* bare m-HfO₂(1̄11) surface, surface O atom (bonded to 2 Hf, and to C of the adsorbate; 0.1 Å above the adsorbate-free surface's top heavy atom) beside reacted hexafluorobutadiene (split into C4F5 (on Hf and O) and F (on Hf)), adsorption density 0.76 nm⁻²: r2SCAN on r2SCAN+rVV10 geometries (remark: other products may be lower) net Bader charge of the oxygen atom in the ground state -1.29 e, final-state partial charge on O from Bader analysis, including the charge of the core hole -0.75 e
* SiO₂ (amorphous, dried, strained and exposed Si, free OH: 1.4/nm²), O atom (in C3H9HfO3; bonded to C and Hf; accepting an H bond from O; one of 2 alike) of reacted Hf(OMe)4 (split into C3H9HfO3 (on O and Si) and CH3O (on Si)), adsorption density 0.69 nm⁻²: r2SCAN on r2SCAN+rVV10 geometries (remark: one small patch, and a learned potential made the glass; the surface is metastable, as it has a lower form; other products may be lower) net Bader charge of the oxygen atom in the ground state -1.25 e, final-state partial charge on O from Bader analysis, including the charge of the core hole -0.72 e, number of electrons gained by the adsorbate on core-hole formation from Bader analysis, which overestimates the charge transfer 0.19, initial-state O 1s CLS range over like atoms (max − min) 0.20 eV
* fluorinated α-Al₂O₃(0001) (15.3 bridging F/nm²), O atom (bonded to F and 2 Al of the surface) of reacted atomic O (turned into FO (with F from the slab, on Al)), adsorption density 0.73 nm⁻²: r2SCAN on r2SCAN+rVV10 geometries (remark: other products may be lower; less sure, as electrons probably drifted into a level that the hole pulls down) final-state partial charge on O from Bader analysis, including the charge of the core hole -0.36 e, number of electrons gained by the adsorbate on core-hole formation from Bader analysis, which overestimates the charge transfer 0.67